Co3DyB2 [P6/mmm, #191] by r2SCAN -> mean net atomic charge of Dy from Bader analysis 1.50 e, mean net atomic charge of Co from Bader analysis -0.18 e, mean net atomic charge of B from Bader analysis -0.48 e
Zn3Mg6Ba [P2_1/m, #11] by r2SCAN -> mean net atomic charge of Ba from Bader analysis 1.11 e, mean net atomic charge of Mg from Bader analysis 1.11 e, mean net atomic charge of Zn from Bader analysis -2.59 e
ordered Cs0.8K0.2At [I4/mmm, #139] by r2SCAN+rVV10 -> mean net atomic charge of Cs from Bader analysis 0.79 e, mean net atomic charge of K from Bader analysis 0.85 e, mean net atomic charge of At from Bader analysis -0.80 e
Fe7Ta4Si6 [Im-3m, #229] by r2SCAN -> mean net atomic charge of Ta from Bader analysis 1.33 e, mean net atomic charge of Fe from Bader analysis -0.36 e, mean net atomic charge of Si from Bader analysis -0.47 e
NaAu(CN3S2)2·3H2O [P-1, #2] by r2SCAN+rVV10 -> mean net atomic charge of Na from Bader analysis 0.89 e, mean net atomic charge of Au from Bader analysis 0.12 e, mean net atomic charge of C from Bader analysis 0.09 e, mean net atomic charge of O from Bader analysis -1.25 e, mean net atomic charge of N from Bader analysis -0.45 e, mean net atomic charge of H from Bader analysis 0.61 e
Pd3Cu3Zn2 [Pmmm] by r2SCAN -> mean net atomic charge of Pd from Bader analysis -0.41 e, mean net atomic charge of Cu from Bader analysis 0.10 e, mean net atomic charge of Zn from Bader analysis 0.46 e
UAgBa3S6 [R-3c, #167] by r2SCAN+rVV10 -> mean net atomic charge of Ag from Bader analysis 0.46 e, mean net atomic charge of Ba from Bader analysis 1.49 e, mean net atomic charge of U from Bader analysis 2.12 e, mean net atomic charge of S from Bader analysis -1.18 e
Au2ScY [P4/mmm, #123] by r2SCAN -> mean net atomic charge of Y from Bader analysis 1.72 e, mean net atomic charge of Sc from Bader analysis 1.66 e, mean net atomic charge of Au from Bader analysis -1.69 e